Computed values

Q: What does r²SCAN give for chalcopyrite CuInSe2 (space group I-42d)?
A: The formation energy of the most stable exchange antisite pair is 0.78 eV.

Task: estimate the r²SCAN result for Ca3GaN3 (space group P63/m) (elements: metals).
Answer: formation energy of the most stable exchange antisite pair 3.73 eV

Q: What does r2SCAN+rVV10 give for Sc3AsTe3 (space group I4132) (elements: metals)?
A: The formation energy of the most stable exchange antisite pair is 1.05 eV.

Task: estimate the r²SCAN result for FeCo4Al (space group P3m1) (elements: metals).
Answer: formation energy of the most stable exchange antisite pair -0.14 eV

Task: estimate the r²SCAN result for Tc4Fe3Ga2 (space group P-1).
Answer: formation energy of the most stable exchange antisite pair -0.06 eV

Q: What does r²SCAN give for YScMn3FeGe4 (space group Pmm2) (elements: metals)?
A: The formation energy of the most stable exchange antisite pair is -0.22 eV.

Q: What does r²SCAN give for YNbRu2 (space group P4/mmm)?
A: The formation energy of the most stable exchange antisite pair is 0.98 eV.

Q: What does r²SCAN give for BiScSe3 (space group Pnma) (elements: metals)?
A: The formation energy of the most stable exchange antisite pair is 0.87 eV.

Q: What does r2SCAN+rVV10 give for Th4OsSe3 (space group P2/c) (remark: another defect is cheaper)?
A: The formation energy of the most stable exchange antisite pair is 8.24 eV.

Q: What does r²SCAN give for Cu2BeGeS4 (space group I-42m)?
A: The formation energy of the most stable exchange antisite pair is 0.14 eV.

Q: What does r²SCAN give for Hf2Mn (space group Fd-3m)?
A: The formation energy of the most stable exchange antisite pair is 0.90 eV.

Q: What does r²SCAN give for La2Pt6Si (space group P-3m1)?
A: The formation energy of the most stable exchange antisite pair is 1.06 eV.